Computed values

1. GaSc2N3 in P-3m1, No. 164, In-for-Sc substitution (InSc), 1 in 8: DFT (PBE) unit cell dimension a 3.168 Å, lattice constant c 7.645 Å, mean dopant-site bond length (CN = 6) 2.299 Å, relative change in volume per atom 1.183 %